{"compound": "tetragonal BaMoO4", "system": "W-for-Mo substitution, substituted fraction x = 1/4", "method": "hybrid DFT (HSE06)", "a-axis lattice constant [Å]": 5.630, "c lattice constant [Å]": 12.79, "mean distance between the dopant and its 4 nearest neighbours [Å]": 1.775, "per-atom volume change ΔV/V_0 [%]": 0.180}